a-HfO2 (6.7 OH/nm²), (cyclopentadienyl)tris(dimethylamido)hafnium adsorbed on a full inhibitor layer of acetylacetone (enol) (bound by Hacac + OH* → C5H7O2* + H2O; 3.3 per nm²), less one molecule per cell,, 1.19 nm² surface unit cell by transition-state theory on rev-vdW-DF2//r2SCAN+rVV10 (remark: not checked against measurements; one patch of a glass that a learned potential made; with estimated vibrations) -> log10 of the molecular desorption rate constant in s⁻¹ at 150 °C 12.8
gas-phase reaction ZnH(OH) → ZnH + OH by a collision-limit estimate on CCSD(T)//PBE0-D3(BJ) (remark: not checked against measurements) -> maximum possible log10 k∞ at 200 °C, k∞ in s⁻¹ -31.4, maximum possible log10 k∞ at 300 °C, k∞ in s⁻¹ -23.0, maximum possible log10 k∞ at 400 °C, k∞ in s⁻¹ -17.0
gaseous NbFCl2, name: dichlorofluoroniobium by ωB97X-D3(BJ) -> harmonic vibrational wavenumber (mode 1 of 6, in increasing order) 92 cm⁻¹, harmonic vibrational wavenumber (mode 2 of 6, in increasing order) 101 cm⁻¹, harmonic vibrational wavenumber (mode 3 of 6, in increasing order) 102 cm⁻¹, harmonic vibrational wavenumber (mode 4 of 6, in increasing order) 405 cm⁻¹, harmonic vibrational wavenumber (mode 5 of 6, in increasing order) 411 cm⁻¹, harmonic vibrational wavenumber (mode 6 of 6, in increasing order) 704 cm⁻¹
hydrogenated amorphous silicon carbonitride (a-SiCN:H, 39 at.% H, Si36N22C28H54 cell), reaction Si-CH3 + HBr → Si-Br + CH4 of one molecule with one Si-CH3 bond, one typical bond, r = 1.86 Å, θ(Si–C–X) = 110°/111°/112°, nearest neighbors of attacked Si: 2 N and 2 C, of leaving C: 3 H and 1 Si by r2SCAN+rVV10 (remark: this method missed its lab check on reaction energies; the glass is a bond-switching model) -> reaction energy (relative to the gas-phase molecule and pristine glass, by-product in the gas phase, negative if exothermic) -1.21 eV
ligand substitution [In(H2O)6]³⁺ + CO3²⁻ → [In(HCO3)(OH)(H2O)4]⁺ + H2O in water, ligand, in any protonation state: carbonate by LC-ωPBE-D3(BJ)/SMD//B3LYP-D4 with no outer waters (remark: the same calculation in ωB97M-V/SMD missed its lab check; the method's mean absolute error on like measurements is 8.8 log units) -> log K for binding at 25 °C 26.7
monoclinic gallium oxide, defect pair of an aluminum atom occupying a gallium lattice site and a vacant gallium site, charge -1, spin 1, on the Ga site with 4 O at a mean 1.84 Å and the Ga site with 4 O at a mean 1.84 Å, about C2h symmetry, nucleus: Ga with 6 O at 1.92 to 2.09 Å, 1.97 Å from the atom with the most spin, mean of 4 alike by HSE06 (remark: the isotropic part lacks core polarization) -> ⁶⁹Ga principal hyperfine coupling constant (smallest in magnitude) -42.9 MHz, ⁶⁹Ga principal hyperfine coupling constant (second largest in magnitude) -43.3 MHz, largest-magnitude principal value of the ⁶⁹Ga hyperfine tensor -43.8 MHz
Cl on O's site in amorphous Ga-Zn oxide (Ga:Zn = 1:1), at an O site originally bonded to Ga at 1.84 Å, Ga at 1.89 Å, Zn at 1.91 Å, Fermi level at the conduction band minimum, against ½Cl2 and ½O2 by DD-PBE0 (remark: a learned potential made the glass; not checked against measurements; one site in one model; includes a lasting rearrangement of the glass) -> ΔEf (charge -1) 1.87 eV
Ta (tantalum) in Im-3m, (112)[-1-11] shear superimposed on a constant hydrostatic tensile stress of 2 GPa, other stress components relaxed, stress and strain relative to the hydrostatic state by r²SCAN (remark: past the first instability in r2SCAN) -> enthalpy change on shearing to 17.5% strain at constant pressure 77.8 meV/atom, enthalpy change on shearing to 19% strain at constant pressure 88.0 meV/atom, enthalpy change on shearing to 21% strain at constant pressure 101.9 meV/atom, enthalpy change on shearing to 24.5% strain at constant pressure 125.0 meV/atom
bare W(110), reaction HfCp(NMe2)3 → C11H22HfN3* + H* (by C-H scission; HfCp(NMe2)3 = (cyclopentadienyl)tris(dimethylamido)hafnium) at a full inhibitor layer of butanal (bound by butanal → C4H7O* + ½ H2; 4.0 per nm²), 1.48 nm² cell, gas at 10 Pa by transition-state theory on rev-vdW-DF2//r2SCAN+rVV10 (remark: not checked against measurements; a product has no bond to the surface, and might desorb; with estimated vibrations) -> log10(k_rev/s⁻¹) at 250 °C -1.3
the aqueous cleavage of the Si-Sb bond of SiH2(OH)-SbH2 (a cluster model of antimony-doped silicon) by HF2⁻, 3 further explicit waters, etchant at 1 mol/L, associative path by DLPNO-CCSD(T)/CBS//B3LYP-D4 plus ωB97M-V/SMD solvation (remark: this method missed its lab check; the change with temperature is unreliable; the vibrations don't confirm a saddle) -> log₁₀(k_TST/s⁻¹) per bond (80 °C, [etchant] = 1 M) 3.3
BPSG (Si28B6P4O75 model, Si:B:P = 14:3:2), reaction P-O + NH3 → P-NH2 + H-O of one molecule with one P-O bond, at one typical 1.58 Å bond of the attacked PO4 unit, leaving O attached to 1 B and 1 P, its other bond at 140° to this one by r2SCAN+rVV10 (remark: this method missed its lab check on reaction energies; the glass is a bond-switching model; other bonds change too) -> G(products) − G(reactants) at 25 °C with each gas at 1 bar 0.37 eV, G(products) − G(reactants) at 400 °C with each gas at 1 bar 0.97 eV, G(products) − G(reactants) at 900 °C with each gas at 1 bar 1.71 eV
amorphous SiO2 with 4.1 OH per nm², reaction O-[C5H13O2Si]* + MoCl5 → O-MoCl4* + [C5H13O2Si]Cl at a full inhibitor layer of trimethoxy(propyl)silane (bound by Si(nPr)(OMe)3 + H* → SiC5H13O2* + CH4O; 2.8 per nm²), less one molecule per cell,, 1.45 nm² cell by rev-vdW-DF2//r2SCAN+rVV10 (remark: not checked against measurements; one patch of a glass that a learned potential made; the slab has a lower form) -> apparent activation energy relative to the separated reactants 1.35 eV, activation energy from the adsorbed state 2.35 eV, ΔE, separated reactants → adsorbed products -0.15 eV, ΔEr for non-interacting reactants going to non-interacting products 0.23 eV